compound & space group & functional & B (hydrostatic compression) [GPa] & highest Γ-point phonon frequency without LO–TO splitting [cm-1] \\
\hline
Ba$_{2}$CdGe$_{3}$ & #69 & r2SCAN & 41 & 226 \\